compound	space group	system	method	result	lab value
GeSi<sub>2</sub>	Cm, No. 8	+2% uniaxial strain along [100]	PBEsol	longest center-to-vertex distance in the Ge coordination polyhedron 2.480 angstrom; mean transverse strain ε<sub>trans</sub> -0.453 %	-
ZrCl<sub>4</sub>	P2/c, No. 13	-	r2SCAN+rVV10	calculated energy gap 4.0 eV	-
FeCoPdAu	Pmmm, No. 47	-	PBE	DOS near E<sub>F</sub> (about ±0.2 eV) 0.823 states/eV per atom; mean Fermi velocity ⟨v<sub>F</sub>⟩ 3.186 10⁵ m/s; electron spin polarization in an energy window around E<sub>F</sub> -63.90 %; largest local magnetic moment (spin contribution) 2.966 μB	-
HfSnSeS<sub>3</sub>	-	2D form, +1.6% uniaxial strain in its plane, at right angles to a shortest lattice vector	PBE	CBM depth below vacuum 6.2 eV	-
CdZrNi<sub>2</sub>In	Cmmm, No. 65	-	RPBE	DOS near E<sub>F</sub> (about ±0.2 eV) 0.599 states/eV per atom	-
GeSi3	R3m	-1.2% uniaxial strain along [0001]	GFN1-xTB (tight binding)	calculated energy gap 0.3 eV	-
ScGa<sub>3</sub>O<sub>6</sub>	Cm, No. 8	-	PBEsol	volume 11 Å3/atom	-
rutile TiO2	P42/mnm	+0.5% biaxial strain in the (001) plane	r2SCAN	mean electronic dielectric constant ε<sub>∞</sub> 6.976; orientationally averaged refractive index in the long-wavelength limit 2.641; birefringence (n<sub>e</sub> − n<sub>o</sub>) 0.244	unstrained TiO2 (rutile, P42/mnm): electronic permittivity 7.3 (square of refractive index), refractive index 2.7 (pigment), size of the birefringence 0.287 (at 589 nm)